Computed values

We ran HSE06 on As_{Se} in KAuSe (Cmcm) and found that its acceptor ionization energy (0/−1) is 1.45 eV and its E_c − ε(0/−1) is 1.29 eV.

When V_{Al} in langasite-type Ca3Al3NbSi2O14 is calculated with r2SCAN with HSE06 band edges (remark: further charges may be stable), the ε(+3/+1) − E_v is 1.04 eV, the E_c − ε(+3/+1) is 4.55 eV, the ε(+1/−2) − E_v is 2.00 eV, the E_c − ε(+1/−2) is 3.59 eV, the ε(−2/−3) − E_v is 2.14 eV and the E_c − ε(−2/−3) is 3.45 eV.

We ran HSE06 on Mg on Y's site in YAgTe2 (P-421m) and found that its acceptor ionization energy (0/−1) is 0.02 eV and its E_c − ε(0/−1) is 1.43 eV.

We ran r2SCAN with HSE06 band edges on Si_{i} in BaSi(PO4)2 (C2/m) and found that its ε(−1/−2) − E_v is 5.70 eV and its E_c − ε(−1/−2) is 1.70 eV.

We ran r2SCAN with HSE06 band edges on Be_{B} in calcium orthoborate (R-3c) (remark: further charges may be stable) and found that its acceptor ionization energy (0/−1) is 1.62 eV and its E_c − ε(0/−1) is 5.13 eV.

We ran r2SCAN with HSE06 band edges on Ag_{i} in 3R-silver indium oxide and found that its ε(+1/0) − E_v is 1.56 eV and its donor ionization energy (+1/0) is 0.06 eV.

When Ni on Zn's site in ZnAlAsSe (R3m) is calculated with r2SCAN with HSE06 band edges, the acceptor ionization energy (0/−1) is 1.44 eV and the E_c − ε(0/−1) is 0.98 eV.

We ran HSE06 on H_{i} in Pb3GeO5 (P21) and found that its ε(+1/−1) − E_v is 2.75 eV and its E_c − ε(+1/−1) is 0.55 eV.

When V_{Se} in La3CuGeSe7 (P63) (direct coordinates 0.1 0.58 0.26, Wyckoff symbol 6c) is calculated with r2SCAN+rVV10 with HSE06 band edges (remark: further charges may be stable), the ε(+2/0) − E_v is 0.45 eV and the E_c − ε(+2/0) is 1.69 eV.

We ran HSE06 on Cl_{O} in BaSr2O3 (Immm) (Wyckoff 4j, x = 0.5, y = 0, z = 0.18) and found that its ε(+1/0) − E_v is 3.92 eV and its donor ionization energy (+1/0) is 0.00 eV.

When B_{Si} in zinc-blende silicon carbide is calculated with r2SCAN with HSE06 band edges, the acceptor ionization energy (0/−1) is 0.18 eV and the E_c − ε(0/−1) is 2.05 eV. In the lab, SiC (3C, F-43m) shows a defect level above the valence band of 735 meV (for B, acceptor, cubic site, photoluminescence) and a defect level above the valence band of 350 meV (for B, acceptor, Si site).

We ran r2SCAN with HSE06 band edges on V_{Ag} in silver selenite (P21/c) (crystallographic site 4e, x/a = 0.22, y/b = 0.75, z/c = 0.1) (remark: further charges may be stable) and found that its acceptor ionization energy (0/−1) is 0.84 eV and its E_c − ε(0/−1) is 2.51 eV.

When Mg_{Hf}–Sr_{Hf} in ordered Hf0.5Zr0.5O2 (Pc) (alloy in an ordered configuration) is calculated with r²SCAN (remark: the host may rearrange around Mg_Hf–Sr_Hf(+2); the host may rearrange around Mg_Hf–Sr_Hf(+1)), the ε(+2/+1) − E_v is -0.17 eV.

We ran DD-RSH-CAM on Ge_{i} in zinc metagermanate ilmenite (remark: further charges may be stable) and found that its ε(+4/+2) − E_v is 4.28 eV, its E_c − ε(+4/+2) is 1.55 eV, its ε(+2/0) − E_v is 5.30 eV and its E_c − ε(+2/0) is 0.53 eV.

We ran HSE06 on V_{Mg} in MgScGaO4 (Imma) (remark: further charges may be stable) and found that its ε(+2/0) − E_v is 0.64 eV, its E_c − ε(+2/0) is 4.14 eV, its acceptor ionization energy (0/−1) is 1.47 eV, its E_c − ε(0/−1) is 3.31 eV, its ε(−1/−2) − E_v is 1.50 eV and its E_c − ε(−1/−2) is 3.28 eV.

We ran HSE06 on Pr on Nb's site in B-Nb2O5 (C2/c) (remark: further charges may be stable; 4f levels left out) and found that its ε(+2/−2) − E_v is 1.63 eV and its E_c − ε(+2/−2) is 2.44 eV.